First-principles data

With r²SCAN+rVV10, we obtain for a proton bound to O at the 180° domain wall on (010) in polar orthorhombic (Pca21) HfO2 (with the tetragonal pattern reversed and the polar layers in register, which is locally Pbca, charge +1, defect at (0.25, 0.25, 0.25) of the non-polar parent's cell, 4-fold O site, one defect per 53 Å² of wall) (remark: the proton changes its anion as the wall passes; the defect changes its form as the wall passes) a shortest H bond length in the preferred domain of 1.02 Å and a q_Bader(H) in the preferred domain of 0.60 e.